Calculated properties

crystal, symmetry, case, theory, remark, result
carborundum, #186, "primary C recoil, 4H polytype, PKA on one of the inequivalent sites with 4 Si nearest neighbors, 192-atom supercell at 0 K, recoil toward a bonded neighbor about 3° off that bond axis, 3° from the closest bond direction, 68° from the c axis, impact parameter 0.1 Å with the Si atom 1.9 Å ahead, single trajectory at a PKA energy of 42.8 eV", r2SCAN molecular dynamics, -, "number of surviving C vacancies 0.00; number of surviving Si vacancies 1; residual misplaced atom count (interstitial, shifted or anti-site) 1; number of atoms that replaced another atom of the same element 1; final PKA distance d_final from its starting site 0.1 Å"
hafnium orthosilicate, #141, "missing O atom, charge -1, spin 1/2, about Cs symmetry, nucleus: Hf with 7 O at 2.11 to 2.26 Å, 3.36 Å from the atom with the most spin", HSE06, "hardly checked against measurements for such a metal; this charge is never the stable one; the orbital term is left out, and may be large; the isotropic part lacks core polarization", principal component of A(¹⁷⁷Hf) with the smallest absolute value 57.0 MHz; ¹⁷⁷Hf A-tensor eigenvalue of intermediate magnitude 65.8 MHz; ¹⁷⁷Hf A-tensor eigenvalue of largest magnitude 87.1 MHz
clean α-Al₂O₃(0001) surface, -, "ordered monolayer of the amine C8H19N (R-NH2 → RNH2*, R = octyl)", BEEF-vdW on rev-vdW-DF2 geometries, "not checked against measurements; a small difference, which magnifies errors", reaction energy per additional molecule as coverage goes from 2.56 to 3.41 nm⁻² (negative if favourable) -1.4 eV; reaction energy per additional molecule as coverage goes from 3.41 to 5.11 nm⁻² (negative if favourable) -1.0 eV
amorphous SiO2 with 4.1 OH per nm², -, "reaction Hhfac → hfac* + H* (by O-H scission, opening one of the surface's Si-O bonds; Hhfac = hexafluoroacetylacetone (enol)), 1.45 nm² cell", ωB97M-V//r2SCAN+rVV10, not checked against measurements; one patch of a glass that a learned potential made; the slab has a lower form, reaction energy from the separated reactants to the adsorbed products -0.51 eV
reaction Ru(EtCp)(dmpd)* → Ru(CH3C(CH2)CC(CH2)CH3)(EtCp)* + H* on Ru(10-11), -, "dmpd: 2,4-dimethylpentadienyl", optB88-vdW//rev-vdW-DF2, the same calculation in rev-vdW-DF2 missed its lab check, barrier height from the adsorbed reactant to the transition state 0.96 eV; TS energy vs. gas-phase reactant -0.79 eV
perovskite CaTiO3 with 1 Al for Ti and 1 Ta for Ti in 8 formula units, -, "lowest arrangement found, stress-free, space group P-1, pseudocubic axes a ≤ b ≤ c", PBEsol on r2SCAN+rVV10 geometries, not checked against measurements, mean Born dynamical charge of aluminum in the a direction 3.92 e; mean Al BEC along b 3.88 e; average Born effective charge of Al along the c axis 3.93 e; mean Born dynamical charge of tantalum in the a direction 7.70 e; mean Ta BEC along b 7.64 e; average Born effective charge of Ta along the c axis 7.81 e
MoSi2, I4/mmm, "(211) surface, outer planes as cut: Mo/Si/Si/Mo at depths of 0.0/0.5/0.9/1.4 Å, axes: 3.2 × 3.2 × 7.9 Å", RPBE//rev-vdW-DF2, not checked against measurements, surface energy γ (at mid-range chemical potentials) 2.68 J/m²
single-layer NbOI₂ sheet with the NbOI₂-type lattice, -, "non-polar counterpart constrained to the polar unit cell, with +2% strain applied biaxially", r2SCAN+rVV10, not checked against measurements, E − E_polar 134.66 meV per 8-atom cell